Computed values

transition-state theory on ωB97M-V with Lindemann falloff gives the gas-phase reaction Ni(dmap)2 → NiH(dmap) + CH3N(CH3)CH2C(CH3)O (dmap: 1-dimethylamino-2-propoxide) (remark: this method missed its lab check on main-group rates; the saddle lies below the separated products; unsure, as CCSD(T) disagrees; spin-contaminated; a ground state's spin is unsure; the products need a change of spin) a log10 of the rate constant in s⁻¹ (300 °C, in 100 Pa of N2) of -1.4. rev-vdW-DF2 + harmonic transition-state theory gives migration of the O atom from a deeper site toward the Al-terminated (100) surface of RuAl (1.4 × 10¹⁴ O atoms/cm², migration from the most favorable site 2.15–4.3 Å deep to the most favorable one no deeper than 2.15 Å) (remark: not checked against measurements) a log10 of the rate constant in s⁻¹ (200 °C) of -7.2, a log10 of the rate constant in s⁻¹ (300 °C) of -3.7 and a log10 of the rate constant in s⁻¹ (400 °C) of -1.3. transition-state theory on r2SCAN+rVV10 predicts that the reaction Si-C + NH3 → Si-NH2 + H-C of one molecule with one Si-C bond in amorphous silicon oxycarbide with 9% C and no H (modelled as Si42C10O64) (at one 2.05 Å bond picked for a low transition state, with the attacked Si bonded to 2 O and 2 C, and the leaving C to 4 Si at angles of 100°, 101° and 113° to the bond) (remark: not checked against measurements; the glass is a bond-switching model; may be several orders of magnitude too high; no tunnelling or back reaction) has a log10 of the rate constant in s⁻¹ (once the molecule is beside the bond, 25 °C) of -1.8 and a log10 of the rate per bond in s⁻¹ (in equilibrium with the gas at 1 bar, 25 °C) of -1.8. transition-state theory on r2SCAN+rVV10 gives the reaction Si-CH3 + HCl → Si-Cl + CH4 of one molecule with one Si-CH3 bond in carbon-doped oxide (SiCOH) with one CH3 per Si (amorphous Si22C22O33H66 model) (for one representative 1.84 Å Si–C bond, attacked Si coordinated by 3 O and 1 C, leaving C by 3 H and 1 Si, at 110°, 111° and 112° to the breaking bond) (remark: not checked against measurements; the glass is a bond-switching model; may be several orders of magnitude too high; no tunnelling or back reaction) a log10 of the rate constant in s⁻¹ (once the molecule is beside the bond, 25 °C) of -23.1 and a log10 of the rate per bond in s⁻¹ (in equilibrium with the gas at 1 bar, 25 °C) of -23.4. transition-state theory on ωB97M(2)//PBE0-D3(BJ) with Lindemann falloff predicts that the gas-phase reaction NHCHCHNH → NHCHCN + H2 (remark: the same calculation in ωB97M-V missed its lab check on main-group rates) has a log10 of the rate constant in s⁻¹ (300 °C, in 100 Pa of N2) of -23.2. transition-state theory on r2SCAN+rVV10 gives the reaction Si-C + H2O → Si-OH + H-C of one molecule with one Si-C bond in a-SiC:H (42 at.% H, Si40C44H60) (at one 1.91 Å bond picked for a low product, with the attacked Si bonded to 1 H and 3 C, and the leaving C to 1 H and 3 Si at angles of 101°, 103° and 131° to the bond) (remark: not checked against measurements; the glass is a bond-switching model; may be several orders of magnitude too high; no tunnelling or back reaction) a log10 of the rate constant in s⁻¹ (once the molecule is beside the bond, 25 °C) of -10.9 and a log10 of the rate per bond in s⁻¹ (in equilibrium with the gas at 1 bar, 25 °C) of -15.6. transition-state theory on r2SCAN-D4//PBE0-D3(BJ) with Lindemann falloff predicts that the gas-phase reaction SiH3N(C(CH3)(NCH(CH3)2))(CH(CH3)2) → SiHN(C(CH3)(NCH(CH3)2))(CH(CH3)2) + H2 (remark: the same calculation in ωB97M-V missed its lab check on main-group rates) has a log10 of the rate constant in s⁻¹ (300 °C, in 100 Pa of N2) of -5.9. transition-state theory on PBE0-D3(BJ) with Lindemann falloff predicts that the gas-phase reaction SiH(CH3)3 → Si(CH3)2 + CH4 (remark: the same calculation in ωB97M-V missed its lab check on main-group rates) has a log10 of the rate constant in s⁻¹ (300 °C, in 100 Pa of N2) of -14.1. RPBE + harmonic transition-state theory on rescaled rev-vdW-DF2 geometries and vibrations gives outward hopping of H atoms at the CoSi(100) surface with Co/Si termination (1.3 H atoms/nm², from the most stable subsurface site within 2.15 Å of the surface to the most stable surface site, tunneling neglected) (remark: not checked against measurements) a log10 of the rate constant in s⁻¹ (200 °C) of 11.7, a log10 of the rate constant in s⁻¹ (300 °C) of 12.0 and a log10 of the rate constant in s⁻¹ (400 °C) of 12.2. transition-state theory on r2SCAN+rVV10 predicts that the reaction Y-O + H2O → Y-OH + H-O of one molecule with one Y-O bond in vitreous Y2O3 (at one 2.27 Å bond picked for a low product and as typical, with the attacked Y bonded to 7 O, and the leaving O to 4 Y at angles of 93°, 123° and 133° to the bond) (remark: not checked against measurements; a learned potential made the glass; other bonds change too; the search is unsure in glasses with a metal; the attacked bond doesn't fully break; no tunnelling or back reaction) has a log10 of the rate constant in s⁻¹ (once the molecule is beside the bond, 400 °C) of 10.1, a log10 of the rate per bond in s⁻¹ (in equilibrium with the gas at 1 bar, 400 °C) of -1.7, a log10 of the rate constant in s⁻¹ (once the molecule is beside the bond, 900 °C) of 11.5 and a log10 of the rate per bond in s⁻¹ (in equilibrium with the gas at 1 bar, 900 °C) of 0.9. transition-state theory on PBE0-D3(BJ) with Lindemann falloff gives the gas-phase reaction OCHNCO → NHCO + CO (remark: the same calculation in ωB97M-V missed its lab check on main-group rates) a log10 of the rate constant in s⁻¹ (300 °C, in 100 Pa of N2) of -7.7. r2SCAN+rVV10 + harmonic transition-state theory on rescaled rev-vdW-DF2 geometries and vibrations gives near-surface diffusion of atomic O into the Rh(110) slab (1.6 O/nm², most stable site at depth ≤ 2.15 Å → most stable site at 2.15–4.3 Å depth) a log10 of the rate constant in s⁻¹ (200 °C) of -1.1, a log10 of the rate constant in s⁻¹ (300 °C) of 1.4 and a log10 of the rate constant in s⁻¹ (400 °C) of 3.1. transition-state theory on ωB97M(2)//PBE0-D3(BJ) with Lindemann falloff predicts that the gas-phase reaction BH2OCH(CH2N(CH3)2)(CH3) → CH3N(CH3)CH2CHCH2 + BH2OH (remark: the same calculation in ωB97M-V missed its lab check on main-group rates) has a log10 of the rate constant in s⁻¹ (300 °C, in 100 Pa of N2) of -10.4. transition-state theory on r2SCAN-D4//PBE0-D3(BJ) with Lindemann falloff gives the gas-phase reaction Al(CH3)BrCl → AlBr + CH3Cl (remark: the same calculation in ωB97M-V missed its lab check on main-group rates; the program warned about an electronic state) a log10 of the rate constant in s⁻¹ (300 °C, in 100 Pa of N2) of -24.2. transition-state theory on r2SCAN+rVV10 predicts that the reaction Ga-O + H2O → Ga-OH + H-O of one molecule with one Ga-O bond in amorphous Ga2O3 (at one 1.82 Å bond picked as typical, with the attacked Ga bonded to 4 O, and the leaving O to 3 Ga at angles of 119° and 133° to the bond) (remark: not checked against measurements; a learned potential made the glass; other bonds change too; the search is unsure in glasses with a metal; the attacked bond doesn't fully break; no tunnelling or back reaction) has a log10 of the rate constant in s⁻¹ (once the molecule is beside the bond, 400 °C) of -1.2, a log10 of the rate per bond in s⁻¹ (in equilibrium with the gas at 1 bar, 400 °C) of -3.6, a log10 of the rate constant in s⁻¹ (once the molecule is beside the bond, 900 °C) of 5.0 and a log10 of the rate per bond in s⁻¹ (in equilibrium with the gas at 1 bar, 900 °C) of 0.2. transition-state theory on ωB97M(2)//PBE0-D3(BJ) with Lindemann falloff predicts that the gas-phase reaction CH2CHCHCH2 → CH2CCCH2 + H2 (remark: the same calculation in ωB97M-V missed its lab check on main-group rates) has a log10 of the rate constant in s⁻¹ (300 °C, in 100 Pa of N2) of -31.2. r2SCAN+rVV10 + harmonic transition-state theory on rescaled rev-vdW-DF2 geometries and vibrations predicts that outward diffusion of H at the Pd(111) surface (1.7 H atoms/nm², from its most stable site 2.15 to 4.3 Å deep to that up to 2.15 Å deep, no tunneling) has a log10 of the rate constant in s⁻¹ (200 °C) of 9.7, a log10 of the rate constant in s⁻¹ (300 °C) of 10.1 and a log10 of the rate constant in s⁻¹ (400 °C) of 10.4. BEEF-vdW + harmonic transition-state theory on rescaled rev-vdW-DF2 geometries and vibrations predicts that inward diffusion of H at the stepped Mo(321) surface (the most weakly bound atom of an adsorbed layer of 14.4 H atoms/nm² (8 per cell), with the others left on the surface, from its most stable site up to 2.15 Å deep to that 2.15 to 4.3 Å deep, no tunneling) (remark: not checked against measurements) has a log10 of the rate constant in s⁻¹ (200 °C) of 8.1, a log10 of the rate constant in s⁻¹ (300 °C) of 9.0 and a log10 of the rate constant in s⁻¹ (400 °C) of 9.6. transition-state theory on ωB97M-V//PBE0-D3(BJ) with Lindemann falloff predicts that the gas-phase reaction Ti(CH3CH(CH3)O)4 → Ti(CH3CH(CH3)O)3(CH3) + CH3CHO (remark: this method missed its lab check on main-group rates) has a log10 of the rate constant in s⁻¹ (300 °C, in 100 Pa of N2) of -7.8. transition-state theory on r2SCAN-D4//PBE0-D3(BJ) with Lindemann falloff predicts that the gas-phase reaction BHI2 → BI + HI (remark: the same calculation in ωB97M-V missed its lab check on main-group rates; the saddle lies below the separated products) has a log10 of the rate constant in s⁻¹ (300 °C, in 100 Pa of N2) of -19.7. RPBE + harmonic transition-state theory on rescaled rev-vdW-DF2 geometries and vibrations predicts that migration of the H atom from a deeper site toward the Si-terminated (011) surface of IrSi (axes b < a < c, the most weakly bound atom of an adsorbed layer of 10.2 H atoms/nm² (8 per cell), with the others left on the surface, from its most stable site up to 2.15 Å deep to that on the surface, no tunneling) (remark: not checked against measurements) has a log10 of the rate constant in s⁻¹ (200 °C) of 11.4, a log10 of the rate constant in s⁻¹ (300 °C) of 11.7 and a log10 of the rate constant in s⁻¹ (400 °C) of 11.9. transition-state theory on r2SCAN+rVV10 predicts that the reaction In-O + H2O → In-OH + H-O of one molecule with one In-O bond in vitreous InGaZnO4 (one site picked for a low TS, d(In–O) = 2.13 Å, CN(attacked In) = 5 O, CN(leaving O) = 1 Ga + 2 In, angles to the bond at O = 94°, 120°) (remark: not checked against measurements; a learned potential made the glass; other bonds change too; the search is unsure in glasses with a metal; includes the molecule's move from another atom, where it may react more easily; the attacked bond doesn't fully break; no tunnelling or back reaction) has a log10 of the rate constant in s⁻¹ (once the molecule is beside the bond, 400 °C) of 7.9 and a log10 of the rate constant in s⁻¹ (once the molecule is beside the bond, 900 °C) of 10.2. transition-state theory on r2SCAN+rVV10 predicts that the reaction Si-N + NH3 → Si-NH2 + H-N of one molecule with one Si-N bond in vitreous Si2N2O (attack on Si bonded to 2 O and 2 N, at one 1.76 Å bond chosen for a low-energy TS, the leaving N linking 3 Si with angles of 116° and 130° to that bond) (remark: not checked against measurements; a learned potential made the glass; may be several orders of magnitude too high; rough, as the saddle's unstable mode wasn't resolved; no tunnelling or back reaction) has a log10 of the rate constant in s⁻¹ (once the molecule is beside the bond, 25 °C) of 4.0 and a log10 of the rate per bond in s⁻¹ (in equilibrium with the gas at 1 bar, 25 °C) of -4.1. transition-state theory on ωB97M(2)//PBE0-D3(BJ) with Lindemann falloff gives the gas-phase reaction Al(iPr-amd)(C2H5)2 → Al(CH3CH(CH3)NC(CH2)NCH(CH3)CH3)(C2H5) + C2H6 (iPr-amd: N,N'-diisopropylacetamidinate) (remark: the same calculation in ωB97M-V missed its lab check on main-group rates) a log10 of the rate constant in s⁻¹ (300 °C, in 100 Pa of N2) of -11.7.